Simulation summary

Ti3S3Se2Te (R3), +1.2% uniaxial strain along [0001] by r2SCAN+D3(BJ) → D(E) averaged from about 0.2 eV below to about 0.2 eV above E_F 0.267 states/eV per atom, strain energy E_s 0.366 meV per atom, uniaxial tensile stress (negative in compression) 0.435 GPa